Al(CH3)3Cl adsorbed on the Cu(111) surface was studied in rev-vdW-DF2, where its closest Cl(ads)–Cu(surf) contact equals 2.43 Å, its maximum Al-C bond length within the adsorbate equals 2.00 Å and its Al-Cl bond length of the adsorbed species equals 2.51 Å.